Calculated properties

zinc-blende ZnSe, point defect Sn_Zn, charge +2 by DFT (r2SCAN) => distance from Sn to Se (the 4 nearest Se) 2.56 Å, stretching force constant between Sn and Se (the 4 nearest Se) 6.9 eV/Å²